[HSEsol] L12 Ru3Nb, substitutional Al impurity at the Nb site, 1 out of 8: DOS near EF (about ±0.4 eV) = 0.815 states/eV per atom
[v2-sregTM] monoclinic Cd4HgO5 (cadmium mercury oxide) (C2/m, no. 12), substitutional N impurity at the O site (next to 6 Cd), 1 out of 15: DOS near EF (about ±0.4 eV) = 0.317 states/eV per atom
[AM05] La2Ni3AuAs4 (P-4m2): DOS near EF (about ±0.4 eV) = 0.462 states/eV per atom
[PBEsol] alpha-SnO, substitutional Lu impurity at the Sn site, 1 out of 16: DOS near EF (about ±0.4 eV) = 0.113 states/eV per atom
[HSEsol] trigonal Zr2Ni12Si7 (zirconium nickel silicide) (P-3, no. 147), substitutional Ge impurity at the Si site (6-fold site), 1 out of 14: DOS near EF (about ±0.4 eV) = 0.337 states/eV per atom
[PBEsol] ThCo9Si2 (I41/amd): DOS near EF (about ±0.4 eV) = 1.246 states/eV per atom, spin polarisation of the electronic states near the Fermi level = -36.20 %, maximum local spin moment = 0.977 μB
[HISS] monoclinic Sc6Sb5Se (C2/m, no. 12), neutral Sc-site vacancy (site 1 of 2), periodic cell with 36 atoms: DOS near EF (about ±0.4 eV) = 0.114 states/eV per atom
[r2SCAN] orthorhombic In3AsS2 (Immm, no. 71), neutral H interstitial, periodic cell with 30 atoms: DOS near EF (about ±0.4 eV) = 0.239 states/eV per atom
[r2SCAN] orthorhombic Zr2ZnO (zirconium zinc oxide) (Cmcm, no. 63): DOS near EF (about ±0.4 eV) = 0.482 states/eV per atom, G_VRH = 73.61 GPa, Hill Young's modulus EH = 189.4 GPa, Poisson's ratio (Hill) = 0.287, polycrystalline longitudinal sound velocity = 5.884 km s⁻¹, vt (polycrystal) = 3.218 km s⁻¹
[PBEsol] tetragonal intermetallic ScNb8 (I4/mmm, no. 139): DOS near EF (about ±0.4 eV) = 1.351 states/eV per atom
[PBEsol] Ba2Mg2Ga (P-1), Cd substituting for Ga, 1 in 6: DOS near EF (about ±0.4 eV) = 0.741 states/eV per atom
[PBEsol] cubic intermetallic TiRh3 (Pm-3m, no. 221), substitutional Sr impurity at the Rh site, 1 out of 24: DOS near EF (about ±0.4 eV) = 0.836 states/eV per atom
[r2SCAN+D3(BJ)-ATM] trigonal TaHf2Se3Te3 (P3m1, no. 156), neutral Se-site vacancy (site 2 of 3), periodic cell with 36 atoms: DOS near EF (about ±0.4 eV) = 0.432 states/eV per atom
[PBEsol] cubic W (Pm-3n, no. 223), substitutional Fe atom (12-fold site), 1 out of 32: DOS near EF (about ±0.4 eV) = 0.496 states/eV per atom, spin polarisation of the electronic states near the Fermi level = 1.15 %, net spin magnetisation per cell = 1.677 μB, maximum local spin moment = 1.560 μB
[vdW-DF-cx] trigonal intermetallic CoNiCu2 (P3m1, no. 156), substitutional Ga impurity at the Ni site (next to 3 Co, 3 Cu and 6 Ni), Ga doping level: 12.5%: DOS near EF (about ±0.4 eV) = 0.765 states/eV per atom, spin polarisation of the electronic states near the Fermi level = -25.40 %, net spin magnetisation per cell = 13.02 μB, maximum local spin moment = 1.614 μB
[GAM] Fe2Co3Ge (P-3m1), neutral Co-on-Fe antisite, 36-atom cell (remark: doubtful): DOS near EF (about ±0.4 eV) = 0.591 states/eV per atom, spin polarisation of the electronic states near the Fermi level = -50.92 %
[r2SCAN] tetragonal intermetallic YPt2Pd (P4/mmm, no. 123), neutral Y-site vacancy, periodic cell with 32 atoms: DOS near EF (about ±0.4 eV) = 0.766 states/eV per atom
[LDA] tetragonal Ca4GeP (P4/mmm, no. 123), substitutional Cd impurity at the Ca site, 1 out of 16: DOS near EF (about ±0.4 eV) = 0.443 states/eV per atom
[r2SCAN+SOC] Ni2AuIn2 (P3m1), Pt substituting for Au (6-fold site), 1 in 6: DOS near EF (about ±0.4 eV) = 0.553 states/eV per atom
[PBEsol] tetragonal Zn3GeSb4 (I-42m, no. 121), neutral antisite Sb on the Zn sublattice (site 1 of 2), periodic cell with 32 atoms: DOS near EF (about ±0.4 eV) = 0.367 states/eV per atom
[HSE06] Zr2CuP (Amm2): DOS near EF (about ±0.4 eV) = 0.449 states/eV per atom
[vdW-DF3-opt1] Ti2Hf2MoC5 (R-3m): DOS near EF (about ±0.4 eV) = 0.253 states/eV per atom
[PBEsol] tetragonal AuAgRh2Ba4N2 (I4/mmm, no. 139): DOS near EF (about ±0.4 eV) = 0.392 states/eV per atom, G_VRH = 29.99 GPa, Hill Young's modulus EH = 78.11 GPa, ω_max(Γ) of the simulation cell = 787.5 cm⁻¹, enthalpy of mixing ΔH_mix from the P4/mmm end members Ba2RhAgN and Ba2RhAuN = -0.279 meV atom⁻¹, Poisson's ratio (Hill) = 0.302
[HSEsol] rocksalt ZrN (Fm-3m, no. 225): DOS near EF (about ±0.4 eV) = 0.268 states/eV per atom